Calculated properties

[r²SCAN] Sr₄IrO₆ (space group R3̄c): dν/dP of the highest-wavenumber mode = 4.9 cm-1/GPa, Grüneisen parameter of the highest-frequency mode = 0.89, minimum Grüneisen coefficient of vibrational modes with wavenumbers of at least 50 cm-1 = 0.63, bulk modulus = 106 GPa
[r2SCAN+rVV10] Sr₃AlAs₃ (space group Cmce): dν/dP of the highest-wavenumber mode = 6.2 cm-1/GPa, Grüneisen parameter of the highest-frequency mode = 0.84, minimum Grüneisen coefficient of vibrational modes with wavenumbers of at least 50 cm-1 = -0.7, bulk modulus = 48 GPa